DFT results

Sc₅AlN₆ in C2/m
functional: GGA-PBEsol
formation energy: -1.89 eV atom⁻¹